Calculations on Y2Zr2O7 in C2/m with DFT-PBEsol yield a conduction-band effective mass of 0.50 mₑ.

With HSE06+D3, we obtain for S4Se4SiSn3 in P2/m a calculated Eg^dir of 1.794 eV.

With DFT-r2SCAN, we obtain for O3SZn4 in I-42m (uniaxially strained by +1.6% along [110], zero transverse strain) a conduction-band effective mass of 0.17 mₑ.

Calculations on AuOsSc2 in P4/mmm with HSEsol yield an atomic volume of 17 Å³ per atom.